Computed values

* Ba₄Mo₃O₁₀ (P2₁): r²SCAN formation energy per atom -2.6 eV/atom
* Th3Si2S (Immm): r²SCAN elongation of the crystal's equilibrium form 1.01, flatness of the minimum-surface-energy crystal shape 1.025, Wulff-averaged surface energy 0.96 J/m2, energy of formation for a particle 5 nanometres in size -0.986 eV/atom, Wulff shape sphericity Ψ 0.82